Simulation summary

RPBE//rev-vdW-DF2 gives the surface reaction CH<sub>2</sub>CHCC_ads → CHCHCC_ads + H_ads on single-crystal Ru(10-15) (remark: not checked against measurements) a surface reaction energy ΔE, each adsorbate in its own cell of 0.15 eV. RPBE//rev-vdW-DF2 predicts that the surface reaction CH<sub>3</sub>CHC(C)O_ads → CH<sub>2</sub>CHC(C)O_ads + H_ads on single-crystal Mo(321) (remark: not checked against measurements) has a surface reaction energy ΔE, each adsorbate in its own cell of -0.76 eV.